Simulation summary

When Co3PtAl4 in Pmmm is calculated with HSE06 (remark: doubtful: a missing or small moment may come from starting with too little spin, or none), the formation energy is -0.57 eV/atom. When orthorhombic LaVO3 in Imma is calculated with PBEsol, the lattice constant a is 5.433 Å, the lattice constant b is 7.681 Å, the lattice constant c is 5.504 Å, the density is 6.877 g/cm³ and the mean distance to the nearest neighbour is 2.047 Å. We ran r²SCAN on orthorhombic CdNi5 in Cmmm (remark: doubtful) and found that its volume is 11.9 Å³/atom. We ran PBEsol on tetragonal RhCo3Ag3Cu in P-4m2 ((110) biaxial strain, ε_∥ = -2.25%, ε_⊥ = 0) (remark: doubtful) and found that its energy relative to the unstrained cell is 18.05 meV/atom. When rhombohedral InGaPSb in R3m (+3% [11-20] uniaxial strain) is calculated with r²SCAN, the lattice constant a is 4.243 Å, the lattice constant c is 42.01 Å, the density is 5.033 g/cm³, the mean distance to the nearest neighbour is 2.555 Å, the shortest distance from Sb to its first shell of neighbours is 2.654 Å and the longest distance from Sb to its first shell of neighbours is 2.792 Å. We ran r²SCAN on monoclinic BaCaY2O8 in Cm and found that its volume is 14.8 Å³/atom. When Ba5BiAsO2 in Cm is calculated with HSE06, the calculated band gap is 1.67 eV. We ran PBEsol on tetragonal MgNiGa in I4mm (cell parameters taken from MgPdGa) and found that its density of states within about 0.2 eV of the Fermi level is 0.429 states/eV per atom, its mean Fermi velocity is 6.014 10⁵ m/s, its shear modulus (Hill average) is 31.53 GPa, its Young's modulus (Hill average) is 79.06 GPa, its elastic constant C11 is 82.67 GPa and its elastic constant C12 is 59.73 GPa. We ran PBEsol on tetragonal AgCu2BiF8 in I-4 (-2.4% [110] uniaxial strain) and found that its energy relative to the unstrained cell is 2.531 meV/atom and its uniaxial stress, positive in tension is -2.245 GPa. When ramsdellite-type TiO2 (+1.5% [010] uniaxial strain) is calculated with PET-OMAD-S (machine-learned potential), the energy relative to the unstrained cell is 2.415 meV/atom and the uniaxial stress, positive in tension is 4.665 GPa. When orthorhombic Ge3Sn2SeTe4 in Imm2 is calculated with r²SCAN, the formation energy is -0.12 eV/atom. We ran PET-OMat-S+D3(BJ) (machine-learned potential) on cubic Sc4C3 in I-43d (biaxial ε_∥ = +1%, (001) plane) and found that its energy relative to the unstrained cell is 1.481 meV/atom and its mean in-plane stress, positive in tension is 1.572 GPa.